bare (010) surface of NiSi (space group Pnma, b < a and b < c), surface Ni atom (bonded to 4 Si, and to Cl and W of the adsorbate; 0.2 Å above the adsorbate-free surface's top heavy atom) beside intact adsorbed WCl5, adsorption density 0.89 nm⁻² by r²SCAN+rVV10 (remark: the thin slab distorts; the surface is metastable, as it has a lower form; at best metastable, as a reacted form is lower) → shortest Ni-Si bond distance 2.26 Å, largest bond length d(Ni–Si) 2.39 Å, Ni–Cl bond length to the adsorbate 2.26 Å, Ni–W bond length to the adsorbate 3.08 Å